Crystal & Space group & System & Functional & Remark & Work function φ [eV] \\
\hline
Mn$_8$N & - & (111) surface slab, roughly 8 Å in thickness, outermost Mn sites occupied by Ni & DFT-r2SCAN & doubtful & 5.1 \\
Hf$_2$S$_3$ & - & (010) surface slab, film thickness ~11 Å & vdW-DF3-opt2 & - & 4.2 \\
LaLuO$_2$ & R$\bar{3}$m & (11$\bar{2}$0)-oriented surface, thickness t = 8.4 Å & DFT-r2SCAN & - & 3.0 \\
CuAu$_4$ & I4/mmm & (001)-oriented surface, thickness t = 9.7 Å & DFT-r2SCAN & - & 5.1 \\
RuTa$_2$N$_3$ & P$\bar{6}$2m & (10$\bar{1}$0)-oriented surface, thickness t = 8.9 Å & mBEEF & - & 4.7 \\
NiFe$_2$P & I$\bar{4}$ & (110)-oriented surface, thickness t = 12.5 Å & DFT (LDA) & - & 4.9 \\
IrSb$_2$ & P2$_1$/c & (010)-oriented surface, thickness t = 13.1 Å & DFT (LDA) & doubtful & 4.8 \\
Zr6C5 & C2/m & (110) surface, 14.2 Å film & DFT-HSE06 & - & 2.5 \\